## Nb2Ru3Sn2 (#160)
r²SCAN results
in-plane electron effective mass m*ab: 0.33 m₀
electron effective mass along [001]: 0.26 m₀

## C4H5DyN2O7S (#14)
r2SCAN+rVV10 results
hole density-of-states effective mass: 3.4 m₀
valence-band effective DOS at room temperature: 1.5e+20 cm^-3
valence-band separation Ev1 − Ev2: 0.01 eV